Calculated properties

orthorhombic Cu3SbTe4 (space group #31), Bi substituting for Sb (Bi_Sb), 1-in-4 replacement / SCAN+rVV10 / density of states N(E) averaged over approximately EF ± 0.4 eV: 0.428 states/eV per atom
orthorhombic platinum silver oxide (Pt3AgO6) (space group #65) / rSCAN (remark: doubtful) / density of states N(E) averaged over approximately EF ± 0.4 eV: 0.371 states/eV per atom
WTiO4 (space group I-4m2), F substituting for O (next to 2 Ti and 1 W), 25% F / DFT-r2SCAN / density of states N(E) averaged over approximately EF ± 0.4 eV: 0.299 states/eV per atom
orthorhombic yttrium platinum germanide (YPt2Ge) (space group #62), Si substituting for Ge (Si_Ge), 1-in-8 replacement / DFT-PBEsol / density of states N(E) averaged over approximately EF ± 0.4 eV: 0.368 states/eV per atom
hexagonal niobium diselenide (NbSe2) (space group #194), Zn substituting for Nb (Zn_Nb) (site 1 of 2), 1-in-12 replacement / rev-vdW-DF2 / density of states N(E) averaged over approximately EF ± 0.4 eV: 0.606 states/eV per atom
tetragonal Cu-Sn compound Cu3Sn (space group #139), neutral Sn monovacancy (V_Sn), 32-atom host supercell / r2SCAN+D3(BJ)-ATM (remark: doubtful) / density of states N(E) averaged over approximately EF ± 0.4 eV: 0.227 states/eV per atom
trigonal Co-Au-Al compound CoAu3Al6 (space group #156), Cd substituting for Au (Cd_Au) (next to 7 Al), 1-in-12 replacement / MS2 / density of states N(E) averaged over approximately EF ± 0.4 eV: 0.255 states/eV per atom
rhombohedral GeSc2Te4 (space group #160) / DFT (LDA) / density of states N(E) averaged over approximately EF ± 0.4 eV: 0.230 states/eV per atom